[r2SCAN+rVV10] SOCl2/H/Si0.5Ge0.5(100)-(2×1) with 1 ML H, i.e. one H per surface dimer atom, associative (non-dissociative) adsorption at 0.82 nm⁻² (remark: one random arrangement of the alloy; at best metastable, as a reacted form is lower in r2SCAN+rVV10): sum of the net atomic Bader charges over the adsorbate = -0.06 e, ΔE_vac on adsorption = -0.04 eV
[PBEsol on HSE06 geometries] A-type lanthanum oxide, v_La, charge 0, spin 1/2, about C1 symmetry, nucleus: La with 7 O at 2.28 to 2.81 Å, 4.03 Å from the atom with the most spin (remark: a lower, rearranged state exists; the state is in doubt; the isotropic part lacks core polarization): ¹³⁹La Fermi contact hyperfine coupling = -4.20 MHz, anisotropic ¹³⁹La hyperfine coupling constant b (A∥ = a + 2b) = 0.63 MHz